{"formula": "Hf3 S5 Te1", "sg": "P3m1", "case": "+4.5% shear strain between [11-20] and [0001]", "xc": "rev-vdW-DF2", "mean density of states in a window of roughly ±0.2 eV centred on E_F [states/eV per atom]": 0.208, "strain energy [meV per atom]": 1.625, "τ_shear [GPa]": 0.494}